Simulation summary

Compound, Symmetry, Theory, Result
tetragonal HgAl2O4, P-42m, DFT (r2SCAN), elastic stiffness c33 177.2 GPa; elastic stiffness c44 27.67 GPa; polycrystalline Poisson's ratio ν (Hill average) 0.349
LuAg4, I4/m, DFT (PBEsol), elastic stiffness c33 130.3 GPa; elastic stiffness c44 61.94 GPa; polycrystalline Poisson's ratio ν (Hill average) 0.341; longitudinal acoustic velocity (polycrystalline average) 3.758 km/s; transverse acoustic velocity vT in polycrystalline form 1.847 km/s; Debye characteristic temperature from elastic data 235.4 K
hexagonal Sc4ZnC2Pb, P-6m2, DFT (PBEsol), elastic stiffness c33 125.1 GPa; elastic stiffness c44 26.33 GPa; polycrystalline Poisson's ratio ν (Hill average) 0.291; longitudinal acoustic velocity (polycrystalline average) 5.015 km/s; transverse acoustic velocity vT in polycrystalline form 2.723 km/s; Debye characteristic temperature from elastic data 348.1 K
tetragonal Mg5RhAg, P4/mmm, hybrid DFT (HSE06), elastic stiffness c33 73.06 GPa; elastic stiffness c44 22.10 GPa; polycrystalline Poisson's ratio ν (Hill average) 0.331; longitudinal acoustic velocity (polycrystalline average) 4.659 km/s; transverse acoustic velocity vT in polycrystalline form 2.343 km/s; Debye characteristic temperature from elastic data 288.9 K